Simulation summary

At the r2SCAN level, Ni3Cu3Al2 (space group R3m) shows a density of states within about 0.4 eV of the Fermi level of 0.515 states/eV per atom.
According to MACE-MPA-0 (machine-learned potential), Sr₄Zn₂SbP₃ (space group Cm, No. 8) has a formation energy of -0.89 eV/atom.